DFT results

H in place of one Co atom 3.0 Å below the Co/Si-terminated CoSi(100) surface, H sits at the side of the vacancy, whose formation is included; r2SCAN+rVV10 on rescaled rev-vdW-DF2 geometries (remark: the same calculation in rev-vdW-DF2 missed its lab check on pure metals; the slab may have a lower magnetic state); impurity segregation energy, E(this site) − E(same site type 4.3 Å deep): -0.16 eV